First-principles data

1. SiBCN glass (H atomic fraction 8%, model stoichiometry Si₂₈B₂₄N₅₄C₈H₁₀), reaction Si-C + NH3 → Si-NH2 + H-C of one molecule with one Si-C bond, at one 1.77 Å bond picked for a low transition state and for a low product, with the attacked Si bonded to 2 N and 1 C, and the leaving C to 1 B and 2 Si at angles of 110° and 117° to the bond: r2SCAN+rVV10 (remark: the glass is a bond-switching model; this glass's gap and easiest reactions may be those of defects; the attacked bond doesn't fully break) ΔZPE‡ relative to the separated gas molecule and glass host -0.02 eV
2. hydrogen-free a-SiOC containing 9 at.% carbon (Si₄₂C₁₀O₆₄ cell), reaction Si-O + H2O → Si-OH + H-O of one molecule with one Si-O bond, at one 1.61 Å bond picked as typical, with the attacked Si bonded to 4 O, and the leaving O to 2 Si at an angle of 129° to the bond: r2SCAN+rVV10 (remark: the glass is a bond-switching model; the attacked bond doesn't fully break) ΔZPE‡ relative to the separated gas molecule and glass host -0.01 eV, ZPE correction to ΔE_rxn (relative to the separated gas molecule and glass) 0.11 eV
3. amorphous Si2N2O, reaction Si-N + H2O → Si-OH + H-N of one molecule with one Si-N bond, at one 1.75 Å bond picked as typical, with the attacked Si bonded to 1 O and 3 N, and the leaving N to 3 Si at angles of 87° and 134° to the bond: r2SCAN+rVV10 (remark: a learned potential made the glass; the attacked bond doesn't fully break) ΔZPE‡ relative to the separated gas molecule and glass host 0.00 eV
4. SiOCN glass (H atomic fraction 11%, model stoichiometry Si₄₀O₄₀N₁₈C₁₀H₁₄), reaction Si-O + H2 → Si-H + H-O of one molecule with one Si-O bond, at one 1.63 Å bond picked as typical, with the attacked Si bonded to 2 O, 1 N and 1 C, and the leaving O to 2 Si at an angle of 126° to the bond: r2SCAN+rVV10 (remark: the glass is a bond-switching model; the attacked bond doesn't fully break) ΔZPE‡ relative to the separated gas molecule and glass host 0.13 eV, ZPE correction to ΔE_rxn (relative to the separated gas molecule and glass) 0.27 eV